DFT results

Compound	Symmetry	experiment	Method	E_f [eV per atom]
HfGeO4	I41/a	-	r2SCAN, corrected for spin-orbit coupling	-2.8
scandium chloride (ScCl3)	No. 148	formation enthalpy -220.8 kcal/mol, or -2.394 eV/atom (298 K)	optB86b-vdW	-2.4
cerium vanadate (CeVO4)	No. 141	-	revPBE	-2.9
Cs2Ba3(P2O7)2	P212121	-	PBE0	-2.8